Simulation summary

- InGaZnO4 (amorphous, quench rate = 3 K/ps), O atom (bonded to 3 In; 3.92 Å from the defect) at an O vacancy holding one H (charge +1; as H on metal; the missing O was bonded to 1 In, 1 Ga and 2 Zn; nearest metals Ga at 1.9 Å, Zn at 2.1 Å, Zn at 2.5 Å, In at 2.6 Å and Ga at 3.5 Å): LAK on r2SCAN geometries (remark: such values missed their lab check; a learned potential made the glass) ¹⁷O quadrupole coupling constant (C_Q) 3.18 MHz
- amorphous phase of In-Ga-Zn-O with 1:1:2 cation stoichiometry, O atom (bonded to 2 In and 2 Zn at 1.98 to 2.24 Å), defect-free, quenched sample 6: DFT-r2SCAN (remark: such values missed their lab check; a learned potential made the glass) ¹⁷O quadrupole coupling constant (C_Q) 3.81 MHz, asymmetry ηQ of the quadrupole coupling tensor 0.74
- amorphous phase of In-Ga-Zn-O with 2:2:1 cation stoichiometry, O atom (bonded to 1 In, 2 Ga and 1 Zn at 1.90 to 2.13 Å), defect-free, quenched sample 8: HSE06 on r2SCAN geometries (remark: such values missed their lab check; a learned potential made the glass) ¹⁷O quadrupole coupling constant (C_Q) 2.19 MHz
- amorphous phase of In-Ga-Zn-O with 2:1:1 cation stoichiometry, O atom (bonded to 3 In; to 4 In without the defect; 3.02 Å from the defect) at an O vacancy holding two H (charge +2; as one H on metal and a hydroxyl; the missing O was bonded to 1 In, 1 Ga and 1 Zn; nearest metals Ga at 1.8 Å, Zn at 2.1 Å, In at 2.1 Å, Ga at 3.0 Å and Zn at 3.6 Å): HSE06 on r2SCAN geometries (remark: such values missed their lab check; a learned potential made the glass; includes a lasting rearrangement of the glass) ¹⁷O quadrupole coupling constant (C_Q) 4.29 MHz
- non-crystalline Ga2O3, O atom (bonded to 3 Ga; 3.62 Å from the defect) (the lower in coupling of 2 such) at interstitial H (charge -1; as a hydroxyl; nearest metals Ga at 2.4 Å, Ga at 2.7 Å, Ga at 2.8 Å, Ga at 2.9 Å and Ga at 3.1 Å): LAK on r2SCAN geometries (remark: such values missed their lab check; a learned potential made the glass; metals trap two of the electrons, and in HSE06 such forms are almost never as stable as charge +1) ¹⁷O quadrupole coupling constant (C_Q) 3.76 MHz